Calculated properties

| formula | system | method | remark | result |
|---|---|---|---|---|
| hydrolysis of the Si–H bond of the silicon cluster model SiH(SiH$_{3}$)$_{2}$-H in water | associative reaction in pure water with 6 more waters included explicitly | PBE0-D3(BJ)/SMD//B3LYP-D4 | this method missed its lab check; the change with temperature is unreliable | log10 of the pseudo-first-order Eyring rate constant per bond in s⁻¹ at 80 °C in pure water -3.3; log10 of the pseudo-first-order Eyring rate constant per bond in s⁻¹ at 160 °C in pure water -1.9 |
| bare Ru(0001) | W atom (bonded to 4 N, and to Ru of the surface) of intact adsorbed W(NtBu)2(NMe2)2, coverage 0.63 per nm² | PBEsol ΔSCF on r²SCAN+rVV10 geometries | not checked against measurements; partly dissociated, with a bond stretched by over 18%; at best metastable, as a reacted form is lower; less sure for a transition metal in a compound | core-level W 4f7/2 binding-energy shift (relative to W bonded to 4 N in gaseous W(NtBu)2(NMe2)2, after adding the adsorbate-free surface's work function) -0.53 eV |
| hydroxylated bixbyite In$_{2}$O$_{3}$(111) surface with a bridging OH density of 3.4 nm⁻² | reaction O-ZnMe* + H2O → O-Zn(OH)* + CH4 (co-reactant's ligand exchange; following O-H* + ZnMe2 → O-ZnMe* + CH4; the grafted Zn is bonded to one O and one OH of the surface), 1.78 nm² supercell | r²SCAN+rVV10 | - | d_Zn-O (new bond, final state) 1.89 Å |
| gaseous Cu(hfac) | name: (hexafluoroacetylacetonato)copper | G0W0@ωB97X-D3(BJ)//ωB97X-D3(BJ) | not checked against measurements | vertical ionization energy from occupied level 7 (counted from the HOMO, degenerate levels as one) 12.4 eV; vertical ionization energy from occupied level 8 (counted from the HOMO, degenerate levels as one) 14.2 eV; vertical ionization energy from occupied level 9 (counted from the HOMO, degenerate levels as one) 14.7 eV; vertical ionization energy from occupied level 10 (counted from the HOMO, degenerate levels as one) 15.1 eV; vertical ionization energy from occupied level 11 (counted from the HOMO, degenerate levels as one) 15.4 eV; vertical ionization energy from occupied level 12 (counted from the HOMO, degenerate levels as one) 15.9 eV |